Computed values

Calculations on the Na interstitial in zinc-blende GeSi (ordered structure, +1 charge state) with GGA-PBEsol yield a diagonal element of the isotropic on-site force-constant matrix of Na of 7.2 eV/Å².

With r²SCAN, we obtain for interstitial Na in 4H-SiC [P63mc] (4H polytype, charge +1) a minimum principal value of the onsite force-constant tensor Φii of the sodium atom of 16.7 eV/Å², an intermediate principal on-site spring constant k_mid of sodium of 24.2 eV/Å² and a maximum principal value of the onsite force-constant tensor Φii of the sodium atom of 24.2 eV/Å².